First-principles data

formula  space group  system  theory  remark  result
copper mercury indium sulfide (CuHg2InS4)  Pmn2_1  hole carriers  r2SCAN + SOC  The undoped crystal's own electrons and holes change the coefficient by 10 μV/K or more up to 10¹⁹ per cm³ at 300 K, up to 10²⁰ at 600 K and up to 10²⁰ at 900 K, and the second set's often at heavier doping and lower temperature too. Those values, of which some even have their sign reversed, hang on the gap, and on giving electrons and holes the same relaxation time. r2SCAN usually makes a gap too narrow. HSE06 gives these bands a gap of 0.73 eV  peak τ-scaled power factor σS²/τ at 300 K under the constraint abs(S) ≥ 100 μV K⁻¹ 8.9 ×10¹⁰ W/(m K² s)
FeGeS  P21/c  holes  r2SCAN + SOC  The undoped crystal's own electrons and holes change the coefficient by 10 μV/K or more up to 10¹⁹ per cm³ at 600 K and up to 10²⁰ at 900 K, and the second set's often at heavier doping and lower temperature too. Those values, of which some even have their sign reversed, hang on the gap, and on giving electrons and holes the same relaxation time. r2SCAN usually makes a gap too narrow  maximum power factor per unit relaxation time (PF/τ) at 300 K 24 ×10¹⁰ W/(m K² s); maximum power factor per unit relaxation time (PF/τ) at 600 K 33 ×10¹⁰ W/(m K² s); maximum power factor per unit relaxation time (PF/τ) at 900 K 33 ×10¹⁰ W/(m K² s)
Ag3RhP2O8  C2/m  CB electrons  HSE06 + SOC  -  maximum power factor per unit relaxation time (PF/τ) at 300 K 12 ×10¹⁰ W/(m K² s); maximum power factor per unit relaxation time (PF/τ) at 600 K 28 ×10¹⁰ W/(m K² s); maximum power factor per unit relaxation time (PF/τ) at 900 K 39 ×10¹⁰ W/(m K² s)
diaspore (AlO(OH))  Pnma  electrons  HSE06 + SOC  -  maximum power factor per unit relaxation time (PF/τ) at 300 K 2.6 ×10¹⁰ W/(m K² s); maximum power factor per unit relaxation time (PF/τ) at 600 K 7.3 ×10¹⁰ W/(m K² s); maximum power factor per unit relaxation time (PF/τ) at 900 K 13 ×10¹⁰ W/(m K² s)
AgZn2F5  Cmcm  electrons  r2SCAN + SOC  -  maximum power factor per unit relaxation time (PF/τ) at 300 K 2.9 ×10¹⁰ W/(m K² s); maximum power factor per unit relaxation time (PF/τ) at 600 K 8.0 ×10¹⁰ W/(m K² s); maximum power factor per unit relaxation time (PF/τ) at 900 K 15 ×10¹⁰ W/(m K² s)
4H-Ge  -  hole carriers  r2SCAN + SOC  The undoped crystal's own electrons and holes change the coefficient by 10 μV/K or more up to 10¹⁸ per cm³ at 300 K, up to 10¹⁹ at 600 K and up to 10²⁰ at 900 K, and the second set's often at heavier doping and lower temperature too. Those values, of which some even have their sign reversed, hang on the gap, and on giving electrons and holes the same relaxation time. r2SCAN usually makes a gap too narrow. HSE06 gives these bands a gap of 0.53 eV  maximum power factor per unit relaxation time (PF/τ) at 300 K 3.5 ×10¹⁰ W/(m K² s); maximum power factor per unit relaxation time (PF/τ) at 600 K 12 ×10¹⁰ W/(m K² s); maximum power factor per unit relaxation time (PF/τ) at 900 K 24 ×10¹⁰ W/(m K² s)
rubidium gold iodide (RbAuI3)  C2/m  CB electrons  r2SCAN + SOC  The undoped crystal's own electrons and holes change the coefficient by 10 μV/K or more up to 10¹⁸ per cm³ at 600 K and up to 10¹⁹ at 900 K, and the second set's often at heavier doping and lower temperature too. Those values hang on the gap, and on giving electrons and holes the same relaxation time. r2SCAN usually makes a gap too narrow. HSE06 gives these bands a gap of 0.79 eV  maximum power factor per unit relaxation time (PF/τ) at 300 K 10 ×10¹⁰ W/(m K² s); maximum power factor per unit relaxation time (PF/τ) at 600 K 18 ×10¹⁰ W/(m K² s); maximum power factor per unit relaxation time (PF/τ) at 900 K 25 ×10¹⁰ W/(m K² s)
half-Heusler LiInSn  F-43m  electrons  HSE06 + SOC  -  maximum power factor per unit relaxation time (PF/τ) at 300 K 14 ×10¹⁰ W/(m K² s); maximum power factor per unit relaxation time (PF/τ) at 600 K 55 ×10¹⁰ W/(m K² s); maximum power factor per unit relaxation time (PF/τ) at 900 K 120 ×10¹⁰ W/(m K² s)